Calculated properties

formula; space group; method; result
Cs2RuF8; C2/m; DFT-r2SCAN; electron effective mass along c 48 mₑ
PaI3Cl; C2/m; r2SCAN+rVV10; electron effective mass along the b axis 8.3 mₑ